According to GFN1-xTB (tight binding), TiMoSe2S2 in P-6m2 (2 + 2 superlattice) (remark: doubtful: it relaxed to a cell whose proportions differ from the given one's by over 8%) has a highest zone-centre vibration of the computed cell of 342.8 cm⁻¹.

At the MACE-MPA-0 (machine-learned potential) level, TaBiPbSrO6 in Cm (1 + 1 superlattice) shows a highest zone-centre vibration of the computed cell of 768.4 cm⁻¹.